First-principles data

surface reaction H2O_ad → OH_ad + H_ad on Si-terminated WSi2(112) (tetragonal phase) in the presence of 14.5 coadsorbed O per nm², 1.24 nm² cell; r²SCAN+rVV10//rev-vdW-DF2 (remark: the same calculation in rev-vdW-DF2 missed its lab check on clean surfaces' barriers; the layer has a lower arrangement that the search missed; the surface itself rearranges; the layer rearranges into a higher form than its reference, and a lower one may exist; may include a further rebuilding of the surface; only an estimate, as no saddle converged); energy of the transition state less that on the clean surface, both relative to the gas: 0.07 eV